trigonal AgCuAl [P3m1, #156]
functional: PET-MAD-S 1.6 (machine-learned potential)
remark: without LO-TO splitting
highest phonon wavenumber at q = 0 (without LO–TO splitting): 298 cm⁻¹

LiCaMg2 [P4/mmm]
functional: PBE
remark: without LO-TO splitting
highest phonon wavenumber at q = 0 (without LO–TO splitting): 295 cm⁻¹

cubic CoCu$_{3}$ [Pm$\bar{3}$m, #221]
functional: SevenNet-0 (machine-learned potential)
remark: without LO-TO splitting
highest phonon wavenumber at q = 0 (without LO–TO splitting): 222 cm⁻¹

trigonal ZnSiN$_{2}$ [P3m1, #156]
functional: PBEsol
remark: without LO-TO splitting
highest phonon wavenumber at q = 0 (without LO–TO splitting): 1000 cm⁻¹

orthorhombic WSnS$_{2}$Te$_{2}$ [Imm2, #44]
functional: PET-MAD-S 1.6 (machine-learned potential)
remark: without LO-TO splitting
highest phonon wavenumber at q = 0 (without LO–TO splitting): 401 cm⁻¹

tetragonal NiAgIn$_{4}$ [I422, #97]
functional: PBE
remark: without LO-TO splitting
highest phonon wavenumber at q = 0 (without LO–TO splitting): 181 cm⁻¹

orthorhombic Cu$_{2}$ClBr [Pmc2$_{1}$, #26]
functional: SevenNet-0 (machine-learned potential)
remark: without LO-TO splitting
highest phonon wavenumber at q = 0 (without LO–TO splitting): 239 cm⁻¹

monoclinic ZrSnSe$_{4}$ [P2/m, #10]
functional: optB88-vdW
remark: without LO-TO splitting
highest phonon wavenumber at q = 0 (without LO–TO splitting): 232 cm⁻¹

trigonal Zn$_{2}$SeTe [P3m1, #156]
functional: Stillinger-Weber (force field)
remark: without LO-TO splitting
highest phonon wavenumber at q = 0 (without LO–TO splitting): 314 cm⁻¹

monoclinic WMoSi$_{4}$ [C2/m, #12]
functional: PBE
remark: without LO-TO splitting
highest phonon wavenumber at q = 0 (without LO–TO splitting): 426 cm⁻¹

SnSi2Ge3 [Imm2]
functional: PBEsol
remark: without LO-TO splitting
highest phonon wavenumber at q = 0 (without LO–TO splitting): 400 cm⁻¹

orthorhombic RhPtO$_{4}$ [Cmmm, #65]
functional: MACE-MPA-0 (machine-learned potential)
remark: without LO-TO splitting
highest phonon wavenumber at q = 0 (without LO–TO splitting): 622 cm⁻¹

trigonal Y$_{3}$C$_{2}$Br [P$\bar{3}$m1, #164]
functional: LDA
remark: without LO-TO splitting
highest phonon wavenumber at q = 0 (without LO–TO splitting): 552 cm⁻¹

rhombohedral InGaSe$_{2}$ [R3m, #160]
functional: LDA
remark: without LO-TO splitting
highest phonon wavenumber at q = 0 (without LO–TO splitting): 274 cm⁻¹

monoclinic CoNiAl$_{2}$ [P2$_{1}$, #4]
functional: MEAM (force field)
remark: without LO-TO splitting
highest phonon wavenumber at q = 0 (without LO–TO splitting): 448 cm⁻¹

Ta2VC3 [I4/mmm]
functional: PET-OMat-S (machine-learned potential)
remark: without LO-TO splitting
highest phonon wavenumber at q = 0 (without LO–TO splitting): 747 cm⁻¹